Computed values

ZnPdLaCa (space group Amm2) by DFT (r2SCAN) → partial DOS of Ca 3d states at E<sub>F</sub> per eV and Ca atom 0.48, partial DOS of La 5d states at E<sub>F</sub> per eV and La atom 1.33, partial DOS of La 4f states at E<sub>F</sub> per eV and La atom 0.12, partial DOS of Pd 4d states at E<sub>F</sub> per eV and Pd atom 0.10, partial DOS of Zn 3d states at E<sub>F</sub> per eV and Zn atom 0.009
HfMg<sub>3</sub>Sc<sub>4</sub> (space group P4/mmm) by DFT (r2SCAN) → partial DOS of Sc 3d states at E<sub>F</sub> per eV and Sc atom 1.11, partial DOS of Hf 5d states at E<sub>F</sub> per eV and Hf atom 0.87
Ti2V4C3P3 (space group C2/c) by DFT (r2SCAN) → partial DOS of Ti 3d states at E<sub>F</sub> per eV and Ti atom 0.34, partial DOS of V 3d states at E<sub>F</sub> per eV and V atom 0.66, partial DOS of C 2p states at E<sub>F</sub> per eV and C atom 0.046, partial DOS of P 3p states at E<sub>F</sub> per eV and P atom 0.071
InCu<sub>3</sub>Sr<sub>4</sub> (space group Pmm2) by DFT (r2SCAN) → partial DOS of Sr 4d states at E<sub>F</sub> per eV and Sr atom 0.70, partial DOS of Cu 3d states at E<sub>F</sub> per eV and Cu atom 0.065, partial DOS of In 5s states at E<sub>F</sub> per eV and In atom 0.027, partial DOS of In 5p states at E<sub>F</sub> per eV and In atom 1.04
AlCu<sub>3</sub>Sc<sub>4</sub> (space group P4/mmm) by DFT (r2SCAN) → partial DOS of Sc 3d states at E<sub>F</sub> per eV and Sc atom 0.72, partial DOS of Cu 3d states at E<sub>F</sub> per eV and Cu atom 0.12, partial DOS of Al 3p states at E<sub>F</sub> per eV and Al atom 0.48
CoTa<sub>5</sub> (space group C2/m) by DFT (r2SCAN) → partial DOS of Ta 5d states at E<sub>F</sub> per eV and Ta atom 0.61, partial DOS of Co 3d states at E<sub>F</sub> per eV and Co atom 0.25
NaRh<sub>2</sub>P<sub>4</sub>O<sub>14</sub> (space group P-1) by DFT (r2SCAN) → partial DOS of Rh 4d states at E<sub>F</sub> per eV and Rh atom 1.70, partial DOS of P 3p states at E<sub>F</sub> per eV and P atom 0.019, partial DOS of O 2p states at E<sub>F</sub> per eV and O atom 0.16
CuPd<sub>6</sub>Nb (space group P4/mmm) by DFT (r2SCAN) → partial DOS of Nb 4d states at E<sub>F</sub> per eV and Nb atom 0.89, partial DOS of Pd 4d states at E<sub>F</sub> per eV and Pd atom 0.54, partial DOS of Cu 3d states at E<sub>F</sub> per eV and Cu atom 0.43
Ag6Zn2In (space group C2/c) by DFT (r2SCAN) → partial DOS of Ag 4d states at E<sub>F</sub> per eV and Ag atom 0.039, partial DOS of Zn 3d states at E<sub>F</sub> per eV and Zn atom 0.004, partial DOS of In 5s states at E<sub>F</sub> per eV and In atom 0.12, partial DOS of In 5p states at E<sub>F</sub> per eV and In atom 0.42
CuAuTeSe3 (space group P21/m) by DFT (r2SCAN) → partial DOS of Cu 3d states at E<sub>F</sub> per eV and Cu atom 0.015, partial DOS of Au 5d states at E<sub>F</sub> per eV and Au atom 0.009, partial DOS of Te 5s states at E<sub>F</sub> per eV and Te atom 0.00, partial DOS of Te 5p states at E<sub>F</sub> per eV and Te atom 0.029, partial DOS of Se 4p states at E<sub>F</sub> per eV and Se atom 0.015
Cu6Zn3Al (space group P21/m) by DFT (r2SCAN) → partial DOS of Cu 3d states at E<sub>F</sub> per eV and Cu atom 0.078, partial DOS of Zn 3d states at E<sub>F</sub> per eV and Zn atom 0.007, partial DOS of Al 3p states at E<sub>F</sub> per eV and Al atom 0.38
GaPtEu (space group Pnma) by DFT (r2SCAN) → partial DOS of Eu 5d states at E<sub>F</sub> per eV and Eu atom 0.64, partial DOS of Eu 4f states at E<sub>F</sub> per eV and Eu atom 1.00, partial DOS of Pt 5d states at E<sub>F</sub> per eV and Pt atom 0.30, partial DOS of Ga 4s states at E<sub>F</sub> per eV and Ga atom 0.049, partial DOS of Ga 4p states at E<sub>F</sub> per eV and Ga atom 0.81
Sn<sub>3</sub>Zn<sub>4</sub>Ba (space group P4/mmm) by DFT (r2SCAN) → partial DOS of Ba 5d states at E<sub>F</sub> per eV and Ba atom 0.25, partial DOS of Zn 3d states at E<sub>F</sub> per eV and Zn atom 0.010, partial DOS of Sn 5s states at E<sub>F</sub> per eV and Sn atom 0.031, partial DOS of Sn 5p states at E<sub>F</sub> per eV and Sn atom 0.46
FeSc<sub>6</sub>S<sub>2</sub> (space group P-62m) by DFT (r2SCAN) → partial DOS of Sc 3d states at E<sub>F</sub> per eV and Sc atom 1.03, partial DOS of Fe 3d states at E<sub>F</sub> per eV and Fe atom 0.55, partial DOS of S 3p states at E<sub>F</sub> per eV and S atom 0.039
Rh<sub>9</sub>MnSc<sub>2</sub> (space group P4/mmm) by DFT (r2SCAN) → partial DOS of Sc 3d states at E<sub>F</sub> per eV and Sc atom 0.29, partial DOS of Mn 3d states at E<sub>F</sub> per eV and Mn atom 0.36, partial DOS of Rh 4d states at E<sub>F</sub> per eV and Rh atom 0.80
ordered V<sub>3</sub>Sn<sub>0.5</sub>Ge<sub>0.5</sub> (space group Pm-3) by DFT (r2SCAN) → partial DOS of V 3d states at E<sub>F</sub> per eV and V atom 1.54, partial DOS of Sn 5s states at E<sub>F</sub> per eV and Sn atom 0.016, partial DOS of Sn 5p states at E<sub>F</sub> per eV and Sn atom 0.22, partial DOS of Ge 4s states at E<sub>F</sub> per eV and Ge atom 0.018, partial DOS of Ge 4p states at E<sub>F</sub> per eV and Ge atom 0.14
Ba3Pt2Zn4 (space group C2/m) by DFT (r2SCAN) → partial DOS of Ba 5d states at E<sub>F</sub> per eV and Ba atom 0.94, partial DOS of Pt 5d states at E<sub>F</sub> per eV and Pt atom 0.18, partial DOS of Zn 3d states at E<sub>F</sub> per eV and Zn atom 0.007
Al<sub>3</sub>IrY<sub>2</sub> (space group P6<sub>3</sub>/mmc) by DFT (r2SCAN) → partial DOS of Y 4d states at E<sub>F</sub> per eV and Y atom 0.46, partial DOS of Ir 5d states at E<sub>F</sub> per eV and Ir atom 0.28, partial DOS of Al 3p states at E<sub>F</sub> per eV and Al atom 0.16
YMgAuZn (space group F-43m) by DFT (r2SCAN) → partial DOS of Y 4d states at E<sub>F</sub> per eV and Y atom 1.11, partial DOS of Au 5d states at E<sub>F</sub> per eV and Au atom 0.084, partial DOS of Zn 3d states at E<sub>F</sub> per eV and Zn atom 0.011
Ag<sub>5</sub>Ir<sub>2</sub>La<sub>4</sub> (space group P2/m) by DFT (r2SCAN) → partial DOS of La 5d states at E<sub>F</sub> per eV and La atom 0.66, partial DOS of La 4f states at E<sub>F</sub> per eV and La atom 0.056, partial DOS of Ir 5d states at E<sub>F</sub> per eV and Ir atom 0.21, partial DOS of Ag 4d states at E<sub>F</sub> per eV and Ag atom 0.030
monoclinic trinickel tetraselenide by DFT (r2SCAN) → partial DOS of Ni 3d states at E<sub>F</sub> per eV and Ni atom 0.35, partial DOS of Se 4p states at E<sub>F</sub> per eV and Se atom 0.43
Rh2CoSb (space group I4/mmm) by DFT (r2SCAN) → partial DOS of Rh 4d states at E<sub>F</sub> per eV and Rh atom 0.28, partial DOS of Co 3d states at E<sub>F</sub> per eV and Co atom 0.31, partial DOS of Sb 5s states at E<sub>F</sub> per eV and Sb atom 0.022, partial DOS of Sb 5p states at E<sub>F</sub> per eV and Sb atom 0.17
Ba8IrAu3 (space group C222) by DFT (r2SCAN) → partial DOS of Ba 5d states at E<sub>F</sub> per eV and Ba atom 0.53, partial DOS of Ir 5d states at E<sub>F</sub> per eV and Ir atom 0.072, partial DOS of Au 5d states at E<sub>F</sub> per eV and Au atom 0.014
RuCoMg<sub>2</sub>La<sub>6</sub> (space group Fm-3m) by DFT (r2SCAN) → partial DOS of La 5d states at E<sub>F</sub> per eV and La atom 1.28, partial DOS of La 4f states at E<sub>F</sub> per eV and La atom 0.13, partial DOS of Co 3d states at E<sub>F</sub> per eV and Co atom 0.21, partial DOS of Ru 4d states at E<sub>F</sub> per eV and Ru atom 0.21